According to DD-r2SCANH, trigonal RaMgPH (space group P3m1) has a theoretical band gap of 3.1 eV.